Simulation summary

the gas-phase ligand exchange WOF4 + TiCl4 → WOClF3 + TiCl3F; PBE0-D3(BJ)//ωB97X-D3(BJ) (remark: not checked against measurements); enthalpy change of the reaction at 298 K 0.2 kJ/mol